Simulation summary

SrZnSnSe4 in Ama2 / r2SCAN+rVV10 / B0 37 GPa
Sc5MgCo4 in R-3m / r2SCAN (remark: the magnetic order is undecided) / net magnetic moment μ 0.11 Bohr magnetons per atom
ScHfSi2 in Amm2 / r2SCAN / mass density 6.68 g/cm3 / formation energy with respect to competing phases 16 meV atom⁻¹ / E_coh per atom 5.78 eV per atom / N(EF) 0.37 per eV per atom
CsCl-type ZrZn / the RPA on formation and cohesion (on r2SCAN's orbitals) / cohesive energy in the random-phase approximation 3.83 eV per atom
Ag2BeSiS4 in Pc / r2SCAN / shear modulus of elasticity 25 GPa / tensile modulus 67 GPa
Hf4Fe4Ge7 in I4/mmm / r2SCAN / shear modulus of elasticity 90 GPa / tensile modulus 223 GPa
O-Ti2NbAl (041) surface / r2SCAN / surface energy per unit area 2.21 J m-2
YZr4O9 in P1 / r2SCAN / volume 12.3 Å³/atom